Relaxed structures from a DFT study of an O vacancy near the interface of Hf0.5Zr0.5O2/SiO2 on Si(001)

They can include metastable forms and reference structures, such as a clean host or a free molecule. Learned potentials proposed many of the starting structures, and made any amorphous part.

A periodic cell (H4Hf17O129Si122Zr16), relaxed in HSE06:
288
Lattice="10.8885 0 0 0 10.8885 0 1.0861 -0.355 38.0228" pbc="T T T"
O 2.835 2.729 0.17
O 8.294 8.125 0.222
Si 4.019 3.845 0.3
Si 9.45 9.264 0.27
Si 1.579 1.726 0.426
Si 1.99 7.053 0.381
Si 4.08 9.399 0.448
Si 7.187 6.974 0.502
Si 7.492 1.798 0.586
Si 9.154 3.576 0.634
Si 2.801 0.057 1.643
Si 0.22 8.141 1.555
Si 8.462 0.014 1.723
Si 5.65 2.774 1.672
Si 3.006 5.46 1.726
Si 8.28 5.388 1.816
Si 5.61 8.191 1.754
Si 0.08 2.757 1.861
Si 4.242 1.383 3
Si 9.755 6.798 3.013
Si 1.496 9.532 3.015
Si 1.532 4.16 3.078
Si 4.312 6.804 3.14
Si 7.006 9.574 3.057
Si 9.753 1.295 3.204
Si 6.894 4.107 3.174
Si 5.598 0.027 4.397
Si 2.893 2.744 4.393
Si 8.316 2.708 4.45
Si 2.878 8.191 4.399
Si 8.37 8.169 4.383
Si 0.181 5.489 4.452
Si 5.608 5.468 4.55
Si 0.219 10.837 4.509
Si 1.565 1.378 5.802
Si 6.943 1.369 5.795
Si 4.21 4.088 5.821
Si 9.694 4.096 5.788
Si 7.018 6.842 5.819
Si 1.528 6.851 5.796
Si 4.246 9.548 5.777
Si 9.693 9.504 5.813
Si 8.317 0.003 7.13
Si 11.058 2.733 7.146
Si 2.907 0.023 7.174
Si 5.595 2.734 7.155
Si 2.864 5.478 7.151
Si 8.35 5.454 7.178
Si 5.617 8.195 7.152
Si 11.049 8.164 7.179
Si 4.263 1.389 8.541
Si 9.666 1.371 8.493
Si 1.511 4.123 8.508
Si 6.952 4.091 8.517
Si 4.242 6.819 8.509
Si 1.521 9.537 8.516
Si 6.976 9.556 8.521
Si 9.694 6.816 8.555
Si 11.004 -0.01 9.845
Si 5.636 0.03 9.886
Si 8.298 2.716 9.874
Si 2.902 2.795 9.857
Si 5.592 5.454 9.876
Si 11.045 5.45 9.902
Si 2.894 8.186 9.877
Si 8.31 8.184 9.896
Si 1.505 1.393 11.093
Si 9.633 4.098 11.221
Si 1.527 6.826 11.242
Si 6.921 6.827 11.241
Si 4.291 9.544 11.22
Si 6.962 1.371 11.302
Si 4.258 4.123 11.296
Si 9.649 9.549 11.279
Si 2.902 0.094 12.424
Si 11.015 2.675 12.461
Si 2.908 5.531 12.642
Si 8.269 5.473 12.59
Si 11.043 8.18 12.594
Si 8.263 -0.029 12.703
Si 5.613 2.743 12.677
Si 5.606 8.186 12.658
Si 1.481 4.057 13.762
Si 1.595 9.615 13.765
Si 4.207 1.33 13.949
Si 9.707 1.348 13.928
Si 9.645 6.838 13.945
Si 6.941 4.141 14.05
Si 4.177 6.945 14.103
Si 6.929 9.495 14.161
Si 2.555 2.508 15.122
Si 10.859 5.213 15.076
Si 0.46 0.193 15.157
Si 8.659 2.988 15.203
Si 5.035 10.426 15.249
Si 3.204 8.828 15.27
Si 5.775 5.774 15.356
Si 8.148 7.871 15.48
O 1.478 1.383 15.602
O 9.774 4.106 15.673
O 6.978 6.783 15.799
H 0.744 5.868 16.152
O 8.129 2.211 16.54
O 2.99 3.209 16.521
H 5.325 -0.031 16.646
O 11.077 10.277 16.561
O 5.05 5.377 16.762
O 2.434 8.795 16.754
O 8.802 8.17 16.965
Si 1.169 9.444 17.567
O 6.413 3.525 17.934
Si 7.823 2.737 18.039
Si 2.458 3.424 18.032
O 0.993 4.157 18.013
O 9.893 5.98 17.957
Si 5.25 4.621 18.17
Si 9.692 7.568 18.191
O 11.143 8.273 18.203
O 9.184 3.523 18.497
Si 10.42 4.595 18.615
O 3.763 4.172 18.684
O 2.235 2.043 18.81
O 1.718 10.378 18.767
O 7.463 1.538 19.031
O 5.903 5.549 19.328
O 8.967 7.782 19.65
Si 1.783 0.803 19.735
O 6.847 10.057 19.989
O 9.361 0.341 20.233
Si 7.73 0.525 20.248
O 10.687 4.836 20.181
Si 6.417 5.212 20.831
O 2.859 0.612 20.93
Si 10.641 1.016 20.968
O 7.863 4.559 21.098
Si 9.243 7.997 21.238
Hf 6.092 8.835 21.324
O 5.348 4.171 21.501
O 6.435 6.697 21.507
O 10.447 8.931 21.557
O 7.352 1.086 21.704
O 3.336 5.776 21.717
O 10.237 2.425 21.793
Zr 9.771 4.457 21.824
O 4.237 8.257 21.932
O 9.375 6.595 22.088
O 7.928 8.592 22.095
O 2.92 3.167 22.228
O 1.639 7.711 22.165
Si 3.958 4.384 22.257
O 11.026 0.247 22.368
Si 3.102 7.209 22.409
O 5.462 10.309 22.588
Hf 3.215 1.045 22.825
Zr 0.75 9.225 23.129
O 11.334 4.793 23.168
O 2.641 9.97 23.316
Zr 7.646 6.654 23.367
Hf 6.675 0.861 23.558
O 4.99 1.952 23.584
O 1.645 1.814 23.741
Hf 10.494 1.552 23.924
O 3.902 4.613 23.909
O 6.524 5.038 23.87
O 8.489 2.052 23.996
O 8.912 4.897 23.962
O 3.409 7.223 24.081
O 5.938 7.628 24.096
Hf 1.898 3.832 24.207
Zr 4.507 9.215 24.151
O 11.527 7.839 24.692
O 10.671 -0.225 24.784
Zr 10.485 6.033 24.77
O 8.783 7.46 24.831
O 6.315 10.177 24.913
Hf 5.097 5.945 25.038
O 3.78 0.351 25.086
Zr 7.575 3.644 25.065
O 11.064 3.068 25.285
O 1.445 5.491 25.481
O 6.663 1.698 25.553
Zr 4.611 2.219 25.743
O 2.771 3.009 25.926
O 5.646 4.036 25.98
Hf 2.205 7.334 26.051
O 3.755 8.793 26.058
O 6.758 6.285 26.375
O 9.846 6.007 26.649
O 3.814 6.064 26.561
O 8.679 9.764 26.582
Zr 6.888 -0.234 26.8
Hf 8.36 7.591 26.835
Hf 10.589 10.46 26.824
O 1.52 0.791 26.908
O 1.323 9.134 26.914
Zr 3.081 10.489 26.95
O 8.041 3.764 26.97
O 9.996 1.484 27.122
Hf 0.977 2.728 27.19
O 4.768 0.907 27.372
O 6.569 8.824 27.615
Zr 6.551 4.936 27.948
O 1.946 6.887 28.092
O 10.016 7.925 28.094
O 7.322 1.153 28.229
O 10.444 3.932 28.256
O 2.296 3.771 28.371
Hf 8.927 2.52 28.453
O 4.961 3.679 28.511
Zr 3.404 5.481 28.549
O 8.08 6.182 28.598
Hf 10.012 5.873 28.81
O 5.252 6.417 28.905
O 2.825 9.719 28.927
O 10.667 10.337 28.919
Zr 0.872 8.524 29.038
Zr 5.651 1.895 29.259
O 0.955 1.874 29.429
Hf 5.812 8.351 29.447
O 7.341 3.47 29.475
O 5.444 10.484 29.697
O 3.777 1.515 29.947
O 11.119 6.946 30.184
O 9.297 1.878 30.337
Hf 2.394 2.972 30.266
O 2.932 5.105 30.431
O 7.414 8.226 30.446
Zr 10.925 0.493 30.646
Hf 3.647 10.375 30.579
O 9.591 4.665 30.817
O 4.46 8.495 30.965
O 0.95 9.368 30.954
O 5.885 2.511 31.326
Zr 7.961 3.255 31.479
O 2.01 0.863 31.669
O 1.098 3.696 31.724
Si 10.623 4.509 32.037
Si 7.757 8.424 32.008
O 3.545 3.39 32.127
O 7.118 4.948 32.166
Hf 11.206 7.875 32.213
O 2.443 7.225 32.331
O 9.218 7.866 32.257
O 9.925 0.119 32.362
O 7.515 9.969 32.39
Zr 2.557 5.194 32.54
Si 4.866 2.611 32.594
O 7.857 1.721 32.709
O 11.274 5.826 32.689
O 6.56 7.612 32.838
O 3.261 9.855 32.767
Si 8.454 0.26 33.008
O 4.297 1.135 32.978
O 4.783 5.976 33.031
Hf 4.103 7.971 33.028
Si 2.79 0.488 33.065
O 9.821 3.61 33.159
Si 6.427 5.965 33.178
O 5.449 3.33 33.937
O 11.211 8.721 34.011
O 1.957 0.791 34.38
O 2.479 5.242 34.495
O 8.29 0.083 34.629
O 7.225 5.854 34.594
Si 10.022 3.448 34.817
O 3.459 7.649 34.89
O 11.542 2.89 35.171
O 8.829 2.514 35.333
O 9.293 7.464 35.336
O 3.509 2.532 35.424
O 9.661 4.914 35.382
Si 10.781 8.149 35.447
Si 1.981 1.948 35.527
Si 5.132 2.8 35.462
Si 2.486 6.494 35.52
Si 7.841 1.259 35.641
O 6.231 1.587 35.593
Si 8.515 6.065 35.568
O 11.868 7.012 35.811
O 5.443 3.79 36.721
O 10.812 9.22 36.699
O 1.882 1.254 36.988
O 2.899 5.922 36.985
O 8.166 0.814 37.148
O 7.881 6.005 37.061
H 10.712 3.635 37.321
H 5.812 9.623 37.262
O 4.076 7.921 37.998

A periodic cell (H4Hf17O129Si122Zr16, charge +1, net moment 1 μB), relaxed in HSE06:
288
Lattice="10.8885 0 0 0 10.8885 0 1.0861 -0.355 38.0228" pbc="T T T"
O 2.854 2.724 0.141
O 8.315 8.101 0.222
Si 4.024 3.853 0.315
Si 9.452 9.258 0.322
Si 1.599 1.722 0.423
Si 2.008 7.058 0.402
Si 4.105 9.392 0.449
Si 7.196 6.963 0.523
Si 7.498 1.793 0.621
Si 9.165 3.564 0.64
Si 2.824 0.053 1.636
Si 0.238 8.137 1.574
Si 5.659 2.78 1.685
Si 3.018 5.458 1.741
Si 8.469 0.009 1.753
Si 8.301 5.378 1.821
Si 5.627 8.187 1.764
Si 0.1 2.751 1.857
Si 4.259 1.376 3.002
Si 9.777 6.785 3.02
Si 1.525 9.529 3.016
Si 1.548 4.149 3.083
Si 4.336 6.795 3.147
Si 7.021 9.561 3.075
Si 9.783 1.289 3.209
Si 6.916 4.102 3.179
Si 5.616 0.02 4.4
Si 2.915 2.734 4.394
Si 8.342 2.701 4.446
Si 2.905 8.184 4.396
Si 8.396 8.156 4.388
Si 0.204 5.478 4.455
Si 0.25 10.829 4.508
Si 5.635 5.46 4.553
Si 1.596 1.364 5.802
Si 6.973 1.359 5.786
Si 4.24 4.074 5.816
Si 9.72 4.083 5.784
Si 1.559 6.841 5.787
Si 7.048 6.828 5.82
Si 4.272 9.535 5.775
Si 9.727 9.491 5.807
Si 8.352 -0.005 7.114
Si 5.626 2.72 7.146
Si 11.086 2.719 7.136
Si 2.898 5.469 7.138
Si 5.648 8.184 7.143
Si 2.939 0.007 7.17
Si 8.381 5.439 7.173
Si 11.087 8.152 7.171
Si 4.303 1.367 8.529
Si 9.702 1.354 8.481
Si 1.546 4.109 8.483
Si 6.986 4.072 8.506
Si 4.279 6.804 8.497
Si 9.735 6.799 8.539
Si 1.56 9.519 8.512
Si 7.015 9.545 8.495
Si 11.043 -0.025 9.832
Si 2.935 2.78 9.824
Si 5.682 0.008 9.869
Si 8.333 2.694 9.859
Si 5.629 5.438 9.859
Si 11.089 5.431 9.88
Si 2.939 8.168 9.871
Si 8.356 8.18 9.86
Si 1.547 1.383 11.07
Si 9.676 4.076 11.191
Si 1.571 6.799 11.223
Si 6.974 6.824 11.194
Si 4.349 9.522 11.209
Si 7.008 1.34 11.289
Si 4.289 4.095 11.261
Si 9.689 9.53 11.258
Si 2.961 0.092 12.386
Si 11.049 2.653 12.442
Si 8.327 5.479 12.532
Si 5.643 2.717 12.634
Si 2.947 5.49 12.616
Si 5.678 8.156 12.64
Si 11.087 8.16 12.562
Si 8.314 -0.057 12.696
Si 1.513 4.027 13.747
Si 1.658 9.596 13.699
Si 4.259 1.311 13.934
Si 9.76 1.319 13.922
Si 6.983 4.145 13.946
Si 9.706 6.81 13.92
Si 4.252 6.881 14.053
Si 7.001 9.455 14.163
Si 0.531 0.144 15.123
Si 2.587 2.478 15.097
Si 8.666 3.002 15.107
Si 10.892 5.177 15.072
Si 3.284 8.761 15.154
Si 5.086 10.385 15.208
Si 5.839 5.716 15.331
Si 8.218 7.801 15.482
O 1.55 1.323 15.615
O 9.776 4.091 15.645
O 7.026 6.736 15.791
H 0.719 5.807 16.205
O 7.97 2.303 16.404
O 2.985 3.257 16.471
O 11.151 10.145 16.485
H 5.328 -0.098 16.624
O 2.513 8.637 16.628
O 5.165 5.256 16.748
O 8.901 7.991 16.986
Si 1.267 9.29 17.442
Si 7.814 2.669 17.957
Si 2.493 3.377 18.002
O 1.021 4.067 18.126
O 11.279 8.12 18.128
O 6.427 3.468 18.179
Si 5.275 4.599 18.208
O 9.956 5.851 18.239
Si 9.82 7.452 18.207
O 9.192 3.378 18.431
O 1.836 10.218 18.639
O 7.561 1.287 18.729
O 2.311 1.931 18.681
O 3.779 4.135 18.682
Si 10.433 4.385 18.756
Si 2.904 0.475 19.069
O 5.833 5.618 19.355
O 9.172 7.876 19.674
O 6.507 9.994 19.793
Si 7.373 0.45 20.058
O 10.593 4.343 20.359
O 8.928 0.079 20.492
O 3.078 0.493 20.685
Si 6.269 5.279 20.885
Hf 5.801 8.749 21.127
O 7.732 4.693 21.165
O 3.909 8.287 21.169
O 6.76 1.226 21.339
Si 9.154 7.99 21.259
O 5.169 4.241 21.505
O 3.072 5.864 21.619
O 6.176 6.74 21.615
Si 9.592 -0.163 21.907
O 7.759 8.54 21.917
O 10.137 9.15 21.899
Zr 9.57 4.469 22.005
O 2.757 3.264 22.135
Si 3.75 4.523 22.174
O 9.396 6.676 22.152
Si 3.015 7.389 22.161
O 1.511 7.925 22.183
O 11.047 0.404 22.347
Hf 2.927 1.202 22.476
O 5.537 9.961 22.68
O 9.38 2.763 22.996
O 8.661 0.204 23.191
Hf 6.655 0.754 23.251
O 11.239 4.906 23.261
Zr 7.527 6.925 23.444
Zr 0.889 9.361 23.377
O 2.708 10.192 23.413
O 4.603 1.513 23.506
O 1.49 1.919 23.699
O 3.592 7.464 23.744
O 3.741 4.727 23.836
O 6.346 5.296 23.785
O 8.75 5.196 24.038
Hf 10.478 1.563 24.115
Hf 1.798 3.901 24.259
O 5.968 7.825 24.449
Zr 4.502 9.489 24.454
O 6.813 2.252 24.6
Zr 10.455 6.174 24.746
O 8.846 7.667 24.837
O 0.729 7.922 24.807
O 10.856 10.594 24.929
Hf 4.931 6.087 24.968
Zr 7.405 4.061 25.1
O 6.248 10.54 25.125
O 11.058 3.083 25.409
Zr 4.628 2.222 25.529
O 1.393 5.523 25.53
O 3.824 0.195 25.675
O 2.794 2.945 25.863
O 5.478 4.122 25.918
O 3.633 8.657 26.187
O 6.912 6.104 26.267
Hf 2.081 7.29 26.299
O 9.832 6.018 26.634
O 3.734 6.083 26.592
O 8.613 9.839 26.701
Hf 8.385 7.635 26.823
O 7.885 3.618 27.024
Hf 10.538 10.433 26.95
O 9.984 1.472 27.093
Zr 6.719 10.565 27.104
O 1.561 0.729 27.151
O 5.359 1.468 27.227
O 1.292 9.098 27.155
Hf 1.019 2.653 27.252
Zr 3.044 10.293 27.318
O 6.648 8.577 27.553
Zr 6.595 4.986 27.971
O 9.972 7.93 28.11
O 10.442 3.901 28.275
O 1.815 6.781 28.251
O 2.365 3.647 28.404
O 7.412 0.995 28.518
Hf 8.938 2.483 28.491
O 4.964 3.869 28.593
Zr 3.379 5.398 28.589
O 8.075 6.184 28.644
O 4.933 10.107 28.703
Hf 10.009 5.835 28.827
O 5.196 6.415 28.915
O 10.513 10.359 29.032
Zr 5.723 2.133 29.156
Zr 11.572 8.524 29.234
O 2.451 9.723 29.319
Hf 5.775 8.25 29.359
O 0.921 1.867 29.514
O 7.364 3.508 29.486
O 3.923 1.458 29.891
Hf 2.403 2.891 30.336
O 10.983 6.903 30.275
O 9.276 1.914 30.41
O 7.376 8.346 30.413
O 2.906 5.032 30.454
Hf 3.646 10.421 30.615
Zr 10.844 0.503 30.752
O 9.595 4.645 30.834
O 4.64 8.715 30.993
O 11.498 9.355 31.132
O 5.884 2.576 31.324
Zr 7.952 3.272 31.543
O 2.072 0.863 31.636
O 1.098 3.656 31.756
Si 7.677 8.475 31.993
Si 10.621 4.468 32.057
O 3.532 3.346 32.174
O 7.116 4.996 32.169
O 2.453 7.222 32.278
O 9.097 7.85 32.325
Hf 11.069 7.823 32.345
O 7.477 10.027 32.375
O 9.879 0.242 32.49
Si 4.892 2.61 32.615
Zr 2.557 5.185 32.572
O 11.271 5.774 32.739
O 3.208 9.852 32.737
O 7.758 1.755 32.776
O 6.478 7.649 32.816
O 4.344 1.096 32.941
O 4.758 5.976 33.025
Hf 4.081 7.971 33.046
Si 8.382 0.304 33.075
Si 2.815 0.497 33.076
O 9.786 3.579 33.164
Si 6.408 5.997 33.185
O 5.455 3.331 33.958
O 11.166 8.738 34.077
O 1.962 0.824 34.36
O 2.479 5.264 34.511
O 7.195 5.909 34.601
O 8.189 0.067 34.675
Si 9.991 3.432 34.836
O 3.438 7.667 34.884
O 11.523 2.893 35.165
O 8.81 2.486 35.351
O 3.492 2.565 35.405
O 9.615 4.906 35.363
O 9.283 7.461 35.375
Si 1.972 1.967 35.534
Si 5.115 2.827 35.494
Si 10.76 8.156 35.52
O 6.193 1.603 35.645
Si 8.488 6.07 35.591
Si 2.478 6.507 35.55
Si 7.797 1.256 35.698
O 11.859 7.015 35.832
O 5.43 3.833 36.73
O 10.813 9.234 36.748
O 1.893 1.254 36.978
O 2.91 5.931 36.996
O 7.866 5.994 37.08
O 8.148 0.804 37.188
H 10.701 3.614 37.314
H 5.838 9.604 37.257
O 4.097 7.915 37.995

A periodic cell (H4Hf17O130Si122Zr16), relaxed in r2SCAN:
289
Lattice="10.8885 0 0 0 10.8885 0 1.0861 -0.355 38.0228" pbc="T T T"
O 2.849 2.739 0.13
O 8.309 8.117 0.196
Si 4.028 3.864 0.277
Si 9.457 9.268 0.272
Si 1.597 1.728 0.41
Si 2.009 7.05 0.384
Si 4.103 9.393 0.405
Si 7.201 6.965 0.496
Si 7.508 1.803 0.592
Si 9.181 3.582 0.598
Si 0.242 8.152 1.54
Si 2.834 0.059 1.607
Si 8.489 0.025 1.723
Si 5.67 2.799 1.652
Si 3.035 5.47 1.723
Si 5.632 8.201 1.73
Si 0.105 2.771 1.838
Si 8.316 5.39 1.796
Si 4.269 1.392 2.97
Si 9.784 6.806 2.995
Si 1.53 9.544 2.989
Si 7.029 9.581 3.039
Si 1.557 4.167 3.061
Si 4.345 6.818 3.124
Si 9.789 1.31 3.19
Si 6.925 4.12 3.155
Si 5.627 0.042 4.374
Si 8.348 2.722 4.431
Si 2.925 2.754 4.367
Si 0.215 5.503 4.433
Si 2.912 8.206 4.376
Si 8.401 8.181 4.362
Si 0.261 -0.036 4.485
Si 5.647 5.486 4.529
Si 1.604 1.392 5.781
Si 6.977 1.382 5.769
Si 4.246 4.101 5.79
Si 9.728 4.111 5.765
Si 1.565 6.866 5.771
Si 7.055 6.857 5.799
Si 9.732 9.519 5.782
Si 4.28 9.563 5.753
Si 2.948 0.039 7.149
Si 8.36 0.021 7.099
Si 0.209 2.75 7.12
Si 5.631 2.751 7.124
Si 2.908 5.497 7.121
Si 5.657 8.214 7.126
Si 11.09 8.182 7.149
Si 8.39 5.472 7.154
Si 4.309 1.403 8.511
Si 9.708 1.389 8.464
Si 1.555 4.144 8.473
Si 6.988 4.109 8.483
Si 4.287 6.837 8.482
Si 9.739 6.836 8.523
Si 1.563 9.554 8.487
Si 7.023 9.575 8.486
Si 11.048 0.008 9.814
Si 8.335 2.738 9.836
Si 2.949 2.817 9.815
Si 5.642 5.476 9.849
Si 2.943 8.209 9.846
Si 5.69 0.048 9.853
Si 11.095 5.474 9.867
Si 8.36 8.209 9.86
Si 1.553 1.418 11.049
Si 9.668 4.128 11.171
Si 1.575 6.851 11.206
Si 6.98 6.855 11.207
Si 4.352 9.562 11.187
Si 7.014 1.389 11.271
Si 4.305 4.136 11.256
Si 9.693 9.57 11.251
Si 2.971 0.133 12.37
Si 11.041 2.696 12.397
Si 5.665 2.763 12.64
Si 2.956 5.545 12.593
Si 8.337 5.514 12.559
Si 5.67 8.204 12.633
Si 11.097 8.209 12.561
Si 8.313 -0.006 12.68
Si 1.499 4.08 13.678
Si 1.668 9.652 13.694
Si 4.264 1.357 13.921
Si 9.764 1.376 13.893
Si 9.717 6.872 13.936
Si 7.004 4.169 13.991
Si 4.244 6.931 14.056
Si 6.985 9.522 14.15
Si 2.59 2.563 15.034
Si 0.539 0.227 15.096
Si 10.925 5.231 15.056
Si 8.71 3.027 15.152
Si 3.264 8.808 15.177
Si 5.073 10.44 15.226
Si 5.847 5.774 15.325
Si 8.214 7.896 15.473
O 1.548 1.421 15.589
O 9.83 4.131 15.656
O 7.04 6.801 15.754
H 0.824 5.855 16.142
O 3.007 3.444 16.339
O 11.122 10.232 16.448
O 8.115 2.274 16.469
H 5.338 -0.027 16.632
O 2.453 8.678 16.627
O 5.183 5.361 16.752
O 8.84 8.152 16.981
Si 1.216 9.374 17.434
Si 2.538 3.471 17.887
Si 7.871 2.719 18.003
O 6.443 3.484 18.049
O 1.038 4.107 18.032
O 9.945 5.96 17.994
O 11.205 8.245 18.147
Si 5.311 4.632 18.181
Si 9.748 7.553 18.198
O 2.519 1.955 18.401
O 9.22 3.506 18.468
O 3.794 4.214 18.624
Si 10.466 4.554 18.63
O 1.827 10.325 18.575
O 7.639 1.408 18.883
Si 1.943 0.827 19.375
O 5.904 5.582 19.354
O 9.073 7.833 19.671
O 11.358 1.346 19.874
O 6.696 10.098 19.97
Si 7.537 0.576 20.249
O 10.705 4.768 20.207
O 2.911 0.637 20.638
O 9.095 0.289 20.679
Si 6.369 5.213 20.871
Si 10.407 1.085 21.145
O 7.827 4.565 21.083
Si 9.246 8.051 21.277
Hf 5.991 8.784 21.251
O 6.89 1.361 21.5
O 5.287 4.16 21.509
O 4.106 8.272 21.534
O 6.362 6.691 21.57
O 10.38 9.04 21.724
Zr 9.713 4.525 21.843
O 3.3 5.82 21.754
O 10.049 2.446 22.027
O 7.877 8.58 22.049
O 2.787 3.246 22.138
O 9.378 6.64 22.114
Si 3.886 4.409 22.244
O 1.598 7.734 22.222
O 11.308 0.374 22.324
Si 3.11 7.306 22.348
Hf 2.889 1.108 22.541
O 5.693 10.024 22.753
O 11.291 4.858 23.194
Zr 0.787 9.264 23.203
O 2.737 10.045 23.288
Hf 6.686 0.862 23.398
Zr 7.577 6.837 23.415
O 4.594 1.52 23.483
O 1.628 1.9 23.839
O 6.373 5.231 23.813
O 8.584 1.044 23.93
O 3.867 4.565 23.922
O 8.824 4.955 23.955
O 3.491 7.361 24.018
Hf 10.487 1.477 24.062
Hf 1.843 3.876 24.219
O 5.97 7.778 24.363
Zr 4.461 9.475 24.387
O 6.513 2.378 24.754
Zr 10.483 6.07 24.763
O 8.856 7.541 24.843
O 11.558 7.877 24.778
O 10.917 10.59 24.868
Hf 4.992 6.049 25.048
Zr 7.42 4.064 25.197
O 6.14 10.555 25.225
O 10.96 3.103 25.311
O 3.592 0.263 25.443
Zr 4.529 2.215 25.54
O 1.438 5.523 25.517
O 2.72 3.035 25.937
O 5.462 4.156 26.142
Hf 2.154 7.387 26.178
O 6.924 6.059 26.276
O 3.761 8.786 26.282
O 9.785 5.899 26.638
O 3.766 6.155 26.624
O 8.633 9.749 26.689
Hf 8.394 7.553 26.829
Hf 10.565 10.419 26.889
O 9.982 1.452 27.094
O 7.901 3.592 27.089
O 1.323 9.137 27.078
Zr 6.735 10.445 27.12
O 1.535 0.782 27.165
Hf 0.948 2.696 27.17
O 4.944 1.203 27.312
Zr 3.146 10.504 27.262
O 6.643 8.472 27.586
Zr 6.515 4.899 28.032
O 9.983 7.845 28.095
O 1.798 6.794 28.156
O 10.417 3.863 28.279
O 7.351 1.028 28.367
O 2.266 3.647 28.413
Hf 8.925 2.44 28.493
Zr 3.3 5.393 28.556
O 4.876 3.748 28.675
O 8.044 6.131 28.663
Hf 9.979 5.791 28.834
O 5.168 6.329 28.962
O 5.15 10.121 29.001
O 10.529 10.301 28.986
Zr 5.639 2.004 29.178
Zr 11.626 8.478 29.155
O 2.543 9.655 29.239
Hf 5.81 8.162 29.427
O 7.311 3.433 29.509
O 0.857 1.837 29.559
O 3.82 1.384 29.911
Hf 2.365 2.853 30.309
O 11.011 6.856 30.258
O 9.203 1.811 30.416
O 2.841 5.038 30.453
O 7.418 8.247 30.46
Hf 3.67 10.307 30.611
Zr 10.843 0.427 30.739
O 9.578 4.58 30.823
O 4.604 8.543 31.035
O 11.565 9.299 31.09
O 5.864 2.427 31.327
Zr 7.927 3.183 31.534
O 2.038 0.779 31.657
O 1.081 3.585 31.784
Si 7.696 8.395 32.042
O 3.534 3.299 32.137
Si 10.602 4.41 32.051
O 7.082 4.924 32.151
O 2.425 7.167 32.311
Hf 11.105 7.766 32.293
O 9.124 7.783 32.37
O 7.469 9.949 32.414
O 9.879 0.159 32.506
Si 4.865 2.532 32.607
Zr 2.538 5.119 32.564
O 11.245 5.719 32.738
O 7.747 1.686 32.823
O 3.216 9.775 32.77
O 6.488 7.573 32.856
O 4.307 1.044 32.992
O 4.741 5.901 33.049
Si 8.383 0.233 33.092
Si 2.784 0.417 33.079
Hf 4.069 7.902 33.058
O 9.756 3.525 33.161
Si 6.392 5.916 33.187
O 5.447 3.282 33.934
O 11.206 8.677 34.047
O 1.944 0.748 34.382
O 2.443 5.191 34.53
O 7.198 5.811 34.599
O 8.2 0.01 34.704
Si 9.977 3.39 34.822
O 3.418 7.603 34.913
O 11.508 2.843 35.152
O 3.479 2.528 35.402
O 8.791 2.462 35.371
O 9.635 4.871 35.364
O 9.272 7.432 35.354
Si 1.959 1.922 35.516
Si 5.104 2.793 35.468
Si 10.76 8.116 35.482
Si 8.495 6.027 35.569
Si 2.449 6.444 35.553
Si 7.785 1.219 35.691
O 6.178 1.565 35.653
O 11.832 6.965 35.863
O 5.425 3.825 36.691
O 10.808 9.224 36.697
O 1.877 1.238 36.983
O 2.894 5.879 37.01
O 7.873 5.97 37.069
O 8.132 0.77 37.191
H 5.831 9.604 37.212
H 10.747 3.647 37.289
O 4.099 7.906 37.959
